Formula & Symmetry & System & Method & Remark & Result \\
\hline
cubic RhAl (rhodium aluminide) & Pm$\bar{3}$m & vanadium on a rhodium site at an antiphase domain boundary lying on (110), 1/2[1$\bar{1}$1] translation, with the structure then moved off ideal parallel to the fault plane & r2SCAN & - & magnetic moment of V (on the site nearest the fault plane) 2.35 μB; magnetic moment of V (far from the fault) 2.22 μB \\
cubic Al (aluminum) & Fm$\bar{3}$m & substitutional V on the Al site at the maximum of the generalized stacking fault energy (GSFE) curve for 1/6[11$\bar{2}$] slip on the (111) plane & r2SCAN & - & magnetic moment of V (on the site nearest the fault plane) 1.66 μB; magnetic moment of V (far from the fault) 1.57 μB \\
cubic Au (gold) & Fm$\bar{3}$m & V substituting for Au at the (111) coherent twin boundary & r2SCAN & an electronic state is unsure & magnetic moment of V (on the site nearest the fault plane) 2.53 μB; magnetic moment of V (far from the fault) 2.53 μB \\
Zr & P63/mmc & V on Zr's site at the I2 stacking fault on (0001) & r2SCAN & - & magnetic moment of V (on the site nearest the fault plane) 2.37 μB; magnetic moment of V (far from the fault) 2.44 μB \\
cubic RuAl (ruthenium aluminide) & Pm$\bar{3}$m & substitutional V on the Al site at the [001](110) unstable stacking fault & r2SCAN & this method probably overstates the magnetism & magnetic moment of V (on the site nearest the fault plane) 0.11 μB; magnetic moment of V (far from the fault) 0.00 μB \\
Pt & Fm-3m & V on Pt's site at the intrinsic stacking fault on (111) & r2SCAN & - & magnetic moment of V (far from the fault) 0.84 μB \\
cubic TiN (titanium nitride) & Fm$\bar{3}$m & V replacing Ti at the metal-centered coherent twin boundary (cations on the twin plane), (111), & r2SCAN & - & magnetic moment of V (on the site nearest the fault plane) 0.76 μB; magnetic moment of V (far from the fault) 1.53 μB \\
interstitial V in amorphous Ti$_{37}$Al$_{27}$C$_{36}$ & - & relaxation started from the biggest holes in the network, averaged over sites & r2SCAN & a learned potential made the glass & magnetic moment of V (at the easiest hop's saddle) 1.40 μB; distance from V to its nearest atom (at the easiest hop's saddle) 2.31 Å \\